Simulation summary

fluorinated α-Al₂O₃(0001) with 15.3×10¹⁴ F/cm², ligand transfer F* + CH3COCl → Cl* + CH3COF, which hands Cl to a top Al atom (originally bonded to 3 O and 3 F), 1.37 nm² supercell; rev-vdW-DF2//r²SCAN+rVV10 (remark: r2SCAN+rVV10 missed its lab check on barriers; a higher saddle may lie on the way; a surface atom is also pulled from its site; the product has a lower form; the products lie above the transition state; the saddle covers only part of the step); overall barrier (largest rise from any state to a later one, desorption included): 2.64 eV